Calculated properties

[DFT (PBEsol)] SrMnSO6 (P312): formation energy per atom = -1.9 eV/atom
[DFT (PBEsol)] Pt3RuNi4 (Pmm2): formation energy per atom = 0.0 eV/atom
[r2SCAN+rVV10] NbSn (P213) (remark: doubtful: it includes the strain energy of another functional's geometry): formation energy per atom = -0.2 eV/atom
[DFT (r2SCAN)] RuZrWN2 (R3m): formation energy per atom = -0.6 eV/atom
[PET-MAD-S 1.6 (machine-learned potential)] MgZrPd2 (Cmmm) (remark: doubtful: it relaxed to a cell whose proportions differ from the given one's by over 8%): formation energy per atom = -0.7 eV/atom
[hybrid DFT (HSE06)] Lu2Co2O3Se2 (I4/mmm) (remark: not the ground state; doubtful: it includes the strain energy of another functional's geometry): formation energy per atom = -2.1 eV/atom
[DFT (PBEsol)] Sb3P5O14 (P-1): formation energy per atom = -1.5 eV/atom
[PET-OMat-S+D3(BJ) (machine-learned potential)] Bi3SbSeTe5 (R3m): formation energy per atom = -0.2 eV/atom
[rVV10] CoOBr (Pmmn): formation energy per atom = -0.9 eV/atom
[DFT (r2SCAN)] BaAg2ZrTeS2Se (P1) (remark: doubtful: it includes the strain energy of another functional's geometry): formation energy per atom = -1.2 eV/atom
[SevenNet-0 (machine-learned potential)] Cr7Sn (I4/mmm) (remark: doubtful: it relaxed to a cell whose proportions differ from the given one's by over 8%): formation energy per atom = 0.1 eV/atom
[MACE-MPA-0 (machine-learned potential)] RbK5As2 (P3m1): formation energy per atom = -0.3 eV/atom